| compound | symmetry | system | functional | remark | e²qQ/h for ¹⁷O [MHz] |
|---|---|---|---|---|---|
| monoclinic hafnium oxide | No. 14 | Ta-Sr pair (Ta_Hf–Sr_Hf), charge -2, spin 1/2, about C1 symmetry, nucleus: O with 1 Ta at 2.04 Å and 2 Hf at 2.06 to 2.12 Å, 2.04 Å from the atom with the most spin | r2SCAN on HSE06 geometries | the sign means little, as η is near 1 | 1.61 |